Computed values

Formula	Case	Functional	Remark	²⁷Al quadrupolar coupling constant [MHz]	Site spin magnetisation (Voronoi-cell integration) [electrons]
alpha-alumina	Al-site vacancy (V_Al), charge 0, spin 3/2, about C3 symmetry, nucleus: Al with 6 O at 1.82 to 1.98 Å, 1.93 Å from the atom with the most spin, mean of 3 alike	PBEsol on HSE06 geometries	the ground state is unsure	3.22	-0.003